Computed values

KCl was studied in RPBE, where its a-axis lattice constant equals 6.582 Å. In the lab, it shows a = 6.29 Å (300 K).
Within HSE06+D3, rock-salt AgBr (space group Fm-3m) is found to have an a-axis lattice constant of 5.705 Å. In the lab, it shows a = 5.77 Å (sodium chloride structure, 298 K).